Calculated properties

HSEsol predicts that the (001) CuS₄Se₄Zr₄ surface [F4̄3m, No. 216] (10.4 Å thick layer) has an electron work function of 4.63 eV. PET-OMAD-S+D3(BJ) (machine-learned potential) gives the (010) Br₂Cl₄Rb₂Zr surface [C2/m, No. 12] (10.9 Å thick layer) (remark: doubtful) a γ_surf of 0.24 J/m^2. HSE gives N₂WZn [P6₃/mmc, No. 194] a calculated band gap of 0.91 eV. HSE gives Ge₂Li₄O₃S₃ [P1, No. 1] a cell volume per atom of 14.6 A^3/atom.